We ran r²SCAN+rVV10 on Cs₂SiS₃ [C2/m] and found that its u_rms(S) along a at 298 K is 0.172 Å, its b-axis RMS displacement of S at 298 K is 0.160 Å and its r.m.s. amplitude of thermal vibration of S along the c-axis at T = 298 K is 0.159 Å. We ran r2SCAN on CrB-type HfAl [Cmcm] and found that its u_rms(Hf) along a at 298 K is 0.064 Å, its b-axis RMS displacement of Hf at 298 K is 0.066 Å, its r.m.s. amplitude of thermal vibration of Hf along the c-axis at T = 298 K is 0.074 Å, its u_rms(Al) along a at 298 K is 0.094 Å, its b-axis RMS displacement of Al at 298 K is 0.071 Å and its r.m.s. amplitude of thermal vibration of Al along the c-axis at T = 298 K is 0.065 Å. When La₃VO₅(OH)₃ [P2₁/m] is calculated with r²SCAN+U, the u_rms(La) along a at 298 K is 0.078 Å, the b-axis RMS displacement of La at 298 K is 0.077 Å, the r.m.s. amplitude of thermal vibration of La along the c-axis at T = 298 K is 0.071 Å, the u_rms(V) along a at 298 K is 0.065 Å, the b-axis RMS displacement of V at 298 K is 0.079 Å and the r.m.s. amplitude of thermal vibration of V along the c-axis at T = 298 K is 0.073 Å. We ran r²SCAN+rVV10 on AgBi₂F₁₂ [P1̄] and found that its u_rms(Ag) along a at 298 K is 0.131 Å, its b-axis RMS displacement of Ag at 298 K is 0.126 Å, its r.m.s. amplitude of thermal vibration of Ag along the c-axis at T = 298 K is 0.125 Å, its u_rms(Bi) along a at 298 K is 0.128 Å, its b-axis RMS displacement of Bi at 298 K is 0.126 Å and its r.m.s. amplitude of thermal vibration of Bi along the c-axis at T = 298 K is 0.117 Å. We ran r2SCAN on Mg2ZnTeO6 [R3] and found that its r.m.s. amplitude of thermal vibration of Mg along the c-axis at T = 298 K is 0.079 Å, its square root of the mean-square displacement (MSD) of Mg along an axis normal to c at 298 K is 0.071 Å, its r.m.s. amplitude of thermal vibration of Zn along the c-axis at T = 298 K is 0.099 Å, its square root of the mean-square displacement (MSD) of Zn along an axis normal to c at 298 K is 0.075 Å, its r.m.s. amplitude of thermal vibration of Te along the c-axis at T = 298 K is 0.057 Å and its square root of the mean-square displacement (MSD) of Te along an axis normal to c at 298 K is 0.054 Å. When FeCoP [Pnma] is calculated with r2SCAN, the u_rms(P) along a at 298 K is 0.063 Å, the b-axis RMS displacement of P at 298 K is 0.060 Å and the r.m.s. amplitude of thermal vibration of P along the c-axis at T = 298 K is 0.057 Å. We ran r²SCAN+U on Ag₅Cr₂F₁₂ [C2/m] and found that its u_rms(F) along a at 298 K is 0.148 Å, its b-axis RMS displacement of F at 298 K is 0.130 Å and its r.m.s. amplitude of thermal vibration of F along the c-axis at T = 298 K is 0.177 Å. We ran r2SCAN on Sr₆Ge₅N₂ [Pmmn] and found that its u_rms(N) along a at 298 K is 0.108 Å, its b-axis RMS displacement of N at 298 K is 0.091 Å and its r.m.s. amplitude of thermal vibration of N along the c-axis at T = 298 K is 0.107 Å.